NbHfSc2N4 (space group P2/m, No. 10) | r2SCAN meta-GGA | compression modulus 255 GPa
Al3Sr3Ge2 (space group Cmcm, No. 63) | r2SCAN meta-GGA | compression modulus 45 GPa
PdB2S4O16 (space group P-1) | r²SCAN+rVV10 | compression modulus 29 GPa
WCaF5 (space group C2/c, No. 15) | r²SCAN+U | compression modulus 71 GPa
AlY2SiC (space group P2_1/m, No. 11) | r2SCAN meta-GGA | compression modulus 91 GPa
CaNiGa2 (space group Cmcm) | r2SCAN meta-GGA | compression modulus 67 GPa
Sn2Mg2AsP3 (space group C2, No. 5) | r²SCAN+rVV10 | compression modulus 62 GPa
Mn2Ba3Ge4O14 (space group C2, No. 5) | r²SCAN+U | compression modulus 93 GPa
α-CrF4 (space group P42/mnm) | r²SCAN+U+rVV10 | compression modulus 36 GPa
Ga2Rh4CrMg (space group P4/mmm, No. 123) | r2SCAN meta-GGA | compression modulus 190 GPa
LuRhGe (space group Pnma) | r2SCAN meta-GGA | compression modulus 138 GPa
SrCoAl4 (space group Pmma) | r2SCAN meta-GGA | compression modulus 63 GPa